rev-vdW-DF2 gives solid C4ClF10Sb (SMILES FC(F)(F)[C](F)(F)[Sb]([Cl])[C](F)(F)C(F)(F)F) (molecular crystal, space group P21/c, 4 formula units per primitive cell) (remark: the crystal's bond lengths may be wrong, to judge by measurements) a mean Sb-Cl bond length of 2.481 Å, a mean Sb-C bond length of 2.302 Å, a shortest intermolecular Sb-Cl contact of 2.97 Å, a shortest intermolecular Sb-F contact of 3.22 Å and a shortest intermolecular F-F contact of 2.71 Å. PBEsol ΔSCF on r2SCAN+rVV10 geometries predicts that a C atom (bonded to 2 H, N and C, and to Mo of the surface) of intact adsorbed Hf(NEt2)4 on clean Mo(110) surface (surface coverage 0.65 nm⁻²) (remark: its lab check passed, but had no case like this) has a core-level C 1s binding energy (from the Fermi level, calibrated to one measured line) of 285.52 eV. r2SCAN on r2SCAN+rVV10 geometries gives an Al atom (in CH3AlCl; bonded to C and Cl, and to 2 O of the surface) of the adsorbed product of the step O-H* + AlMe2Cl → O-AlMeCl* + CH4 on hydroxylated hexagonal La$_2$O$_3$(0001) surface at a coverage of 10.0 OH nm⁻² (surface coverage 0.83 nm⁻²) (remark: one of several forms of this termination; the surface is metastable, as it has a lower form; the product may have lower forms; a little less sure, as it converged slowly) a Bader charge of Al (with the core hole, counting its charge) of 2.64 e and an adsorbate's gain of Bader electrons with the core hole (which overstates the charge transfer) of 0.32. hybrid DFT (HSE06) gives C on O's site next to Ti on Zr's site in monoclinic ZrO2 in P21/c (charge -1, spin 1/2, on the O site with 4 Zr at a mean 2.21 Å, about C1 symmetry, nucleus: Ti with 6 O at 1.91 to 2.42 Å and 1 C at 1.99 Å, part of the defect, 1.99 Å from the atom with the most spin) (remark: transition-metal guests' couplings missed their lab check; this charge is never the stable one; much of the isotropic part may be the PAW potential's error; the orbital term is left out, and may be large) a principal ⁴⁷Ti hyperfine value (smallest in size) of 0.55 MHz, a principal ⁴⁷Ti hyperfine value (middle in size) of 1.92 MHz, a principal ⁴⁷Ti hyperfine value (largest in size) of 2.55 MHz and a core-polarization part of the isotropic ⁴⁷Ti hyperfine coupling of -2.28 MHz. HSE06 on r2SCAN geometries predicts that an O atom (bonded to 3 In and 1 Ga; to 2 In and 1 Ga without the defect; 3.42 Å from the defect) at an O vacancy holding one H (charge -1; as H on metal; the missing O was bonded to 3 In and 1 Ga; nearest metals In at 1.9 Å, Ga at 2.1 Å, In at 2.1 Å, In at 2.6 Å and In at 3.3 Å) in amorphous ternary oxide containing indium and gallium in a mole ratio of 2 to 1 (remark: such values missed their lab check; a learned potential made the glass; the structure isn't a minimum in HSE06; it may ionize in a larger cell; metals trap two of the electrons, and in HSE06 such forms are almost never as stable as charge +1) has a quadrupole coupling C_Q of ¹⁷O of 3.00 MHz. RPBE on rescaled r2SCAN geometries gives a free-standing (101) nanofilm (thickness 1.12 nm) of CuAl$_2$ (copper dialuminide) in No. 140 (18 atomic planes, both sides ending in Al 0.34 Å above the adjacent Cu plane as cut, ordered N overlayer adsorbed on the upper side at 4.3 atoms nm⁻², current in the [1-1-1] direction at 300 K) (remark: not checked against measurements; partly reconstructed from the ideal cut) a ballistic conductance per width (Fermi level shifted by -0.2 eV) of 6.60 G₀/nm, a ballistic conductance per width (Fermi level shifted by -0.1 eV) of 6.03 G₀/nm, a ballistic conductance per width (Fermi level shifted by +0.1 eV) of 5.80 G₀/nm and a ballistic conductance per width (Fermi level shifted by +0.2 eV) of 5.81 G₀/nm. DFT (r2SCAN) predicts that Ir on C's site in MoC in P-6m2 (rich limits set by the pure elements or spontaneous vacancies, ignoring other compounds) (remark: not checked against measurements; may not be converged with the cell's size) has a solution energy (Mo-rich, Ir from bulk Ir) of 6.37 eV and a solution energy (C-rich, Ir from bulk Ir) of 6.80 eV. RPBE predicts that manganese at the coincidence-lattice interface between Mo(110) and the N-terminated (000-1) face of wurtzite-structure AlN (solute coverage 1 atom per 0.84 nm², 6:5 coincidence cell, 19.5° rotation, AlN strained 1.4% and -0.6%) (remark: the same calculation in r2SCAN missed its lab check; an idealized interface, with no sites tried inside the AlN) has a Rice-Wang change in the work of separation per solute atom (negative if embrittling) (solute on the Mo fracture surface) of 0.07 eV. RPBE on rescaled r2SCAN geometries predicts that C migration by the interstitial mechanism in NbSi2 in P6222 (remark: not checked against measurements; by separate channels that join only at a higher energy) has a migration barrier for diffusion within the (001) plane (without zero-point energy) of 0.86 eV and a migration barrier for diffusion within the (001) plane (with zero-point energy from r2SCAN) of 0.85 eV. DFT (r2SCAN) gives Co at the coincidence interface of Ir(111) with Ti(0001) (one solute atom per 1.02 nm², matched at 16:13 surface cells, rotated by 13.9°, Ti strained by 2.7% and 2.7%) (remark: not checked against measurements; an idealized interface, with no sites tried inside the Ti; the interface's composition is only metastable; a lower structure may exist; the conductor would break within itself first) a free-surface segregation energy from a substitutional site in bulk Ir (negative if bound) (solute on the Ir fracture surface) of -0.29 eV. rev-vdW-DF2 gives CH$_3$-precovered (5.2 nm⁻²), Si-terminated NiSi$_2$(111) with adsorbed CH$_4$ (surface cell area 1.15 nm²) a net Bader charge on the adsorbate of -0.02 e, a work function change on adsorption of -0.02 eV and a highest harmonic wavenumber of the adsorbate of 3053 cm-1. r2SCAN+rVV10 gives OH adsorbed on GaN(10-10), with one F on each top Ga and one H on each top N (coverage 1.01 per nm², intact) (remark: a bond of the surface opens) a deformation energy of the surface of 2.78 eV, a deformation energy of the adsorbate of 0.00 eV, an interaction energy of the deformed adsorbate and surface of -3.58 eV, a nonlocal dispersion term of the adsorption energy of -0.12 eV, a zero-point energy change on adsorption of 0.15 eV and a highest harmonic wavenumber of the adsorbate of 3623 cm-1. DD-PBE0 on HSE06 geometries gives Cd$_{\mathrm{Ge}}$ in diamond-cubic germanium in No. 227 (at the measured lattice, charge -1, spin 1/2, about Cs symmetry, nucleus: Ge with 4 Ge at 2.44 to 2.45 Å, 3.92 Å from the atom with the most spin) (remark: probably depends on the cell's size; sensitive to the k-mesh; the isotropic part lacks core polarization) an isotropic ⁷³Ge hyperfine coupling a of -3.01 MHz and an axial ⁷³Ge hyperfine coupling b (A∥ = a + 2b) of -1.42 MHz. transition-state theory with Eckart tunneling on PBE0-D3(BJ)//ωB97X-D3(BJ) predicts that the reaction of B(CH$_3$)(OH)$_2$ with H$_2$O to form B(OH)$_3$ and CH$_4$ in the gas phase (remark: the same calculation in ωB97M-V missed its lab check on rates) has a log10 of the rate constant in cm³ molecule⁻¹ s⁻¹ (100 °C, high-pressure limit) of -32.6, a log10 of the rate constant in cm³ molecule⁻¹ s⁻¹ (200 °C, high-pressure limit) of -28.7, a log10 of the rate constant in cm³ molecule⁻¹ s⁻¹ (300 °C, high-pressure limit) of -26.0 and a log10 of the rate constant in cm³ molecule⁻¹ s⁻¹ (400 °C, high-pressure limit) of -24.1. hybrid DFT (HSE06) gives the (Lu$_{\mathrm{Hf}}$–Nb$_{\mathrm{Hf}}$) defect complex in monoclinic hafnia in No. 14 (charge +1, spin 1/2, about C1 symmetry, nucleus: Hf with 7 O at 2.06 to 2.18 Å, 2.16 Å from the atom with the most spin) (remark: the isotropic part lacks core polarization) an isotropic ¹⁷⁷Hf hyperfine coupling a of -16.8 MHz and an axial ¹⁷⁷Hf hyperfine coupling b (A∥ = a + 2b) of -0.72 MHz. harmonic transition-state theory on RPBE//rev-vdW-DF2 predicts that the reaction CH3CHCH2* → CH3CCH2* + H* on Al-terminated Ni2Al3(10-11) has a log10 of the forward rate constant in s⁻¹ (200 °C) of 0.7, a log10 of the forward rate constant in s⁻¹ (300 °C) of 2.9, a log10 of the forward rate constant in s⁻¹ (400 °C) of 4.5, a log10 of the backward rate constant in s⁻¹ (300 °C, per site at unit coverages) of 7.3 and a log10 of the reaction probability per collision from the gas (300 °C) of -6.6. HSE06-D3(BJ)//r2SCAN+rVV10 with a ωB97M-V cluster correction predicts that the etch step (*Si)3CF + HF(g) → (*Si)2CHF + *SiF (HF breaking the C-Si back bond) on F-terminated 4H-SiC(000-1) (one F per surface C atom) (0.98 nm² surface cell) (remark: r2SCAN+rVV10 missed its lab check on barriers; on the hexagonally stacked one of this polytype's two terraces; other bonds change too) has an activation barrier (from the adsorbed state) of 3.26 eV, a transition-state energy (relative to the separated reactants) of 3.19 eV, a reverse barrier of 0.59 eV and an overall barrier (largest rise from any state to a later one) of 3.26 eV. PBEsol on rescaled r2SCAN geometries gives a freestanding [110]-oriented nanowire, 0.8 nm in diameter, of Al$_2$Sc in No. 227 (15-atom Al$_{10}$Sc$_5$ repeat unit, axial transport at 300 K) (remark: not checked against measurements) a ballistic conductance of 2.10 G₀, a ballistic conductance per cross-sectional area of 0.324 ×10¹⁵ S/m², a ratio to the bulk's ballistic conductance per area of 0.595, a ratio to the bulk's conductivity (at the same constant relaxation time) of 0.328 and a share of the ballistic conductance in the majority spin channel of 43 %. HSE06 on r2SCAN geometries predicts that a knocked-on arsenic atom in AlAs (aluminum arsenide) in No. 216 (single 13.1 eV recoil event, 4 Al nearest neighbours, 144-atom supercell at 0 K, initial velocity ~3° from [100] and 52° from the vector to one of those neighbours, aimed to miss the Al atom 4.3 Å ahead by 1.9 Å) (remark: not checked against measurements) has an energy stored in the relaxed damage of 5.66 eV. r2SCAN ΔSCF on HSE06 geometries predicts that an O atom (bonded to 2 Zn at 1.87 to 1.92 Å and 1 In at 2.03 Å; 2.5 Å from the defect's centre; 0.4 Å into the amorphous InGaZnO4 from the interface) at an O vacancy (charge +2; 2.4 Å into the amorphous InGaZnO4 from the interface) in a stack of amorphous HfO$_2$/amorphous InGaZnO$_4$ heterostructure (remark: atoms' shifts narrowly missed their lab check; one small model of the interface; includes a wider rearrangement of the stack; atoms move off their sites) has a core-level O 1s binding-energy shift (relative to the same atom without the defect) of 0.75 eV. transition-state theory with Eckart tunneling on r2SCAN-D4//ωB97X-D3(BJ) predicts that the vapor-phase exchange reaction of SiH(CH$_3$)$_2$(N(CH$_3$)$_2$) with BH$_3$ producing SiH$_2$(CH$_3$)(N(CH$_3$)$_2$) and BH$_2$CH$_3$ (remark: not checked against measurements; the pair may be trapped as a complex) has a log10 of the rate constant in cm³ molecule⁻¹ s⁻¹ (100 °C, high-pressure limit) of -18.2, a log10 of the rate constant in cm³ molecule⁻¹ s⁻¹ (200 °C, high-pressure limit) of -17.4, a log10 of the rate constant in cm³ molecule⁻¹ s⁻¹ (300 °C, high-pressure limit) of -16.9 and a log10 of the rate constant in cm³ molecule⁻¹ s⁻¹ (400 °C, high-pressure limit) of -16.4. ωB97M-V/C-PCM//B3LYP-D4 predicts that the aqueous cleavage of the Si-N bond of the silicon-rich nitride cluster model Si(SiH$_3$)$_2$(NH$_2$)-NHSiH$_3$ by OH⁻ (extra explicit waters: 3, etchant: 1 M, mechanism: associative) (remark: this method missed its lab check; in ωB97M-V/SMD it lies below a neighboring minimum, so is no barrier from that side) has a Gibbs energy of the fourth transition state relative to the separated reactants (H transfer, 25 °C) of 35.7 kJ/mol. PBEsol on r2SCAN+rVV10 geometries gives an isolated slab with 6 metal-atom layers built from bulk ferroelectric Pca21 ZrO$_2$ in the (001) orientation ([001] polar axis, 1×2 in-plane cell, 2 × (OH⁻ added to the positive side, H⁺ to the negative side), 2 × Zr→Gd substitution and 1 × O vacancy in each 53 Å² cell, dopants at mid-thickness) (remark: not checked against measurements; the doped film is only metastable; includes a rearrangement of a face) a solution energy (taking up bixbyite Gd2O3 and giving off monoclinic ZrO2) of -0.153 eV per Gd. hybrid DFT (HSE06) predicts that C on Si's site next to Mg on Si's site in β-Si3N4 in P63/m (in its lowest form at each charge) (remark: not checked against measurements) has a transition level above valence band (0/-1) of 2.05 eV, a pressure coefficient of the transition level's height above the valence band (0/-1) of 17 meV/GPa and a pressure coefficient of the transition level's depth below the conduction band (0/-1) of -4 meV/GPa. r2SCAN ΔSCF on r2SCAN+rVV10 geometries predicts that a C atom (in C4H13NSi2; bonded to 3 H and Si; one of 4 alike) of reacted SiMe3(NHSiMe3) (split into C4H13NSi2 (on Ir) and 2 × CH3 (on Ir)) on clean Ir(111) surface (surface coverage 0.98 nm⁻²) (remark: not checked against measurements; other products may be lower; a charge-transfer final state, so the main line may lie higher) has a core-level C 1s binding-energy shift (relative to C bonded to 3 H and Si in gaseous SiMe3(NHSiMe3), after adding the adsorbate-free surface's work function) of 0.00 eV. ωB97M-V//ωB97X-D3(BJ) gives gaseous IrO(hfac)(CO) (hfac: hexafluoroacetylacetonate) (remark: the singlet is spin-contaminated, so the true gap may be twice this; strong spin-orbit coupling is left out) an energy of the singlet relative to the triplet of 29.8 kJ/mol. ωB97M-V//r2SCAN+rVV10 gives the reaction Sn* + 4 F* + 2 HBr(g) → Sn vacancy + SnF2Br2(g) + 2 HF(g) at a top Sn atom (originally bonded to 5 O and 1 F) on fluorinated (110) surface of rutile SnO$_2$ bearing 9.3 F atoms per nm² (1.29 nm² surface cell) (remark: r2SCAN+rVV10 missed its lab check on which materials etch; sensitive to the slab's thickness) an overall reaction energy per atom removed of 4.78 eV. PBE0-D3(BJ)/SMD//B3LYP-D4 with no outer waters predicts that the aqueous equilibrium [Hf(H3SiO4)(OH)(H2O)5]²⁺ + H4SiO4 ⇌ [Hf(H3SiO4)2(H2O)6]²⁺ (ligand, in any protonation state: silicate) (remark: not checked against measurements, and ωB97M-V/SMD's mean absolute error on binding constants is 9.3 log units) has a log10 of the equilibrium constant at 25 °C of 0.1. rev-vdW-DF2 predicts that Si$_3$H$_8$* → SiH$_3$SiHSiH$_3$* + H* on CsCl-type RuSi(110), Ru/Si termination, 6.2 CO per nm² precoverage (surface cell area 0.97 nm²) (remark: this method missed its lab check on clean surfaces' barriers; it may split as it lands; the barrier may be too high, as the path starts above the reactants' lowest state) has an activation barrier from the adsorbed reactant of 0.84 eV. r2SCAN+rVV10//rev-vdW-DF2 predicts that the reaction Ru(chd)(CO)3* → Ru(chd)(CO)2* + CO* on Ru(10-11) (chd: 1,3-cyclohexadiene) (remark: this method puts whole depositions too far uphill) has a reaction energy (each species adsorbed separately) of -0.53 eV. LAK on r2SCAN geometries predicts that an H atom (of a hydroxyl; nearest O at 1.029 and 1.49 Å; its O has Ga at 1.84 Å (which has 4 O), In at 2.13 Å (6 O)) at interstitial H (charge -1; as a hydroxyl; nearest metals Ga at 2.1 Å, Ga at 2.3 Å, In at 2.4 Å, Zn at 2.7 Å and Zn at 3.2 Å) in amorphous In-Ga-Zn-O (In:Ga:Zn = 2:3:1) (remark: such values missed their lab check, which had only other elements; a learned potential made the glass; the structure isn't a minimum in HSE06; metals trap two of the electrons, and in HSE06 such forms are almost never as stable as charge +1) has a quadrupole coupling C_Q of ²H of 0.126 MHz and a field-gradient asymmetry η of 0.32. HSE06 on r2SCAN geometries predicts that rutile GeO2 (P42/mnm) with Ti on 6.25% of the Ge sites (2.2×10²¹ cm⁻³) (periodic array of neutral dopants, at the undoped r2SCAN lattice, no spin-orbit coupling) (remark: not checked against measurements) has a shift on doping of the lowest level into which the conduction band edge splits of 0.261 eV, a spectral weight of the lowest level into which the conduction band edge splits of 65 %, a shift on doping of the second-lowest level into which the conduction band edge splits of 0.334 eV and a spectral weight of the second-lowest level into which the conduction band edge splits of 26 %.